{"compound": "α-Ga2O3", "space_group": "R-3c", "system": "germanium-for-gallium substitution, charge +1", "method": "PBEsol (partly with r²SCAN force constants) + T-matrix", "remark": "not checked against measurements; the defect's scattering is probably a little low; a weak resonance can come from the cell's size", "phonon-scattering resonance frequency f_res [THz]": 3.5}
{"compound": "4H-SiC", "space_group": "P63mc", "system": "calcium-for-silicon substitution, 4H polytype, quasi-cubic (k) Si site, charge -2", "method": "HSE06 (partly with r²SCAN force constants) + T-matrix", "remark": "not checked against measurements; the defect's scattering is probably a little low; a weak resonance can come from the cell's size; from a small supercell, whose images affect the defect strongly", "phonon-scattering resonance frequency f_res [THz]": 4.9}
{"compound": "wurtzite AlN", "space_group": "P63mc", "system": "interstitial chlorine, charge +1", "method": "HSE06 (partly with r²SCAN force constants) + T-matrix", "remark": "not checked against measurements; the defect's scattering is probably a little low; a weak resonance can come from the cell's size", "phonon-scattering resonance frequency f_res [THz]": 4.1}
{"compound": "w-InN", "system": "fluorine-for-nitrogen substitution, charge +2", "method": "HSE06 (partly with r²SCAN force constants) + T-matrix", "remark": "not checked against measurements; the defect's scattering is probably a little low; a weak resonance can come from the cell's size", "phonon-scattering resonance frequency f_res [THz]": 2.1}
{"compound": "diamond cubic Si", "space_group": "Fd-3m", "system": "interstitial lithium, charge +1", "method": "PBEsol (partly with r²SCAN force constants) + T-matrix", "remark": "not checked against measurements", "phonon-scattering resonance frequency f_res [THz]": 6.4}
{"compound": "zinc-blende Ge0.5Si0.5", "system": "Ge vacancy, ordered model, charge +2", "method": "HSE06 (partly with r²SCAN force constants) + T-matrix", "remark": "not checked against measurements; from a small supercell, whose images affect the defect strongly; the real, disordered material conducts heat much less well; a lower structure may have been missed; this charge state may not be the stable one; rough, as an atom is too loosely held to be harmonic", "phonon-scattering resonance frequency f_res [THz]": 1.4}
{"compound": "ZB InAs", "system": "phosphorus-for-arsenic substitution, neutral", "method": "HSE06 (partly with r²SCAN force constants) + T-matrix", "remark": "not checked against measurements", "phonon-scattering resonance frequency f_res [THz]": 2.4}
{"compound": "wurtzite ZnO", "system": "arsenic-for-oxygen substitution, charge -1", "method": "PBEsol (partly with r²SCAN force constants) + T-matrix", "remark": "not checked against measurements; the defect's scattering is probably a little low; a weak resonance can come from the cell's size", "phonon-scattering resonance frequency f_res [THz]": 1.8}
{"compound": "cubic diamond (C)", "system": "interstitial molybdenum, neutral", "method": "r²SCAN + T-matrix", "remark": "not checked against measurements", "phonon-scattering resonance frequency f_res [THz]": 7.1}
{"compound": "ZB InP", "system": "fluorine-for-phosphorus substitution, neutral, F relaxed off the site, like an interstitial beside a vacancy", "method": "PBEsol (partly with r²SCAN force constants) + T-matrix", "remark": "not checked against measurements; rough, as an atom is too loosely held to be harmonic", "phonon-scattering resonance frequency f_res [THz]": 2.8}
{"compound": "B3 AlAs", "system": "antimony-for-aluminum substitution, neutral", "method": "r²SCAN + T-matrix", "remark": "not checked against measurements", "phonon-scattering resonance frequency f_res [THz]": 1.4}
{"compound": "β-Si3N4", "space_group": "P63/m", "system": "indium-for-silicon substitution, charge -3, In relaxed off the site, like an interstitial beside a vacancy", "method": "r²SCAN + T-matrix", "remark": "not checked against measurements; the defect's scattering is probably a little low; a weak resonance can come from the cell's size; this method makes the pure crystal's conductivity far too high", "phonon-scattering resonance frequency f_res [THz]": 2.6}
{"compound": "wurtzite GaN", "space_group": "P63mc", "system": "boron-for-gallium substitution, neutral", "method": "HSE06 (partly with r²SCAN force constants) + T-matrix", "remark": "not checked against measurements; from a small supercell, whose images affect the defect strongly", "phonon-scattering resonance frequency f_res [THz]": 7.7}
{"compound": "zinc-blende GaAs", "space_group": "F-43m", "system": "carbon-for-gallium substitution, charge +1", "method": "r²SCAN + T-matrix", "remark": "not checked against measurements; the defect's scattering is probably a little low; a weak resonance can come from the cell's size", "phonon-scattering resonance frequency f_res [THz]": 3.6}
{"compound": "BN", "space_group": "F-43m", "system": "interstitial magnesium, charge +2", "method": "r²SCAN + T-matrix", "remark": "not checked against measurements; the defect's scattering is probably a little low; a weak resonance can come from the cell's size", "phonon-scattering resonance frequency f_res [THz]": 8.6}
{"compound": "sapphire (Al2O3)", "system": "cobalt-for-aluminum substitution, charge -1, 3 unpaired electrons", "method": "r²SCAN + T-matrix", "remark": "not checked against measurements; the defect's scattering is probably a little low; a weak resonance can come from the cell's size; leaves out scattering by the defect's spin or reorientation", "phonon-scattering resonance frequency f_res [THz]": 5.3}
{"compound": "diamond-cubic Ge", "space_group": "Fd-3m", "system": "interstitial Zn, neutral", "method": "HSE06 (partly with r²SCAN force constants) + T-matrix", "remark": "not checked against measurements; from a small supercell, whose images affect the defect strongly", "phonon-scattering resonance frequency f_res [THz]": 3.9}
{"compound": "zinc-blende AlP", "space_group": "F-43m", "system": "interstitial copper, charge +1", "method": "PBEsol (partly with r²SCAN force constants) + T-matrix", "remark": "not checked against measurements; the defect's scattering is probably a little low; a weak resonance can come from the cell's size", "phonon-scattering resonance frequency f_res [THz]": 2.3}
{"compound": "zinc-blende BP", "space_group": "F-43m", "system": "Hf on B's site, charge +1, Hf relaxed off the site", "method": "HSE06 (partly with r²SCAN force constants) + T-matrix", "remark": "not checked against measurements; from a small supercell, whose images affect the defect strongly", "phonon-scattering resonance frequency f_res [THz]": 2.8}
{"compound": "cubic BAs", "space_group": "F-43m", "system": "lanthanum-for-boron substitution, neutral, La relaxed off the site", "method": "r²SCAN + T-matrix", "remark": "not checked against measurements; rough, as an atom is too loosely held to be harmonic; its structure depends on the supercell's size", "phonon-scattering resonance frequency f_res [THz]": 1.3}
{"compound": "zinc-blende GaSb", "space_group": "F-43m", "system": "carbon-for-gallium substitution, charge +1", "method": "HSE06 (partly with r²SCAN force constants) + T-matrix", "remark": "not checked against measurements; the defect's scattering is probably a little low; a weak resonance can come from the cell's size", "phonon-scattering resonance frequency f_res [THz]": 2.8}
{"compound": "B1 MgO", "system": "arsenic-for-oxygen substitution, charge +1, 2 unpaired electrons", "method": "PBEsol (partly with r²SCAN force constants) + T-matrix", "remark": "not checked against measurements; the defect's scattering is probably a little low; a weak resonance can come from the cell's size; leaves out scattering by the defect's spin or reorientation", "phonon-scattering resonance frequency f_res [THz]": 3.7}
{"compound": "wurtzite BeO", "space_group": "P63mc", "system": "P on O's site, charge -1", "method": "HSE06 (partly with r²SCAN force constants) + T-matrix", "remark": "not checked against measurements; the defect's scattering is probably a little low; a weak resonance can come from the cell's size; the change in the bonds probably reaches beyond the atoms calculated", "phonon-scattering resonance frequency f_res [THz]": 7.4}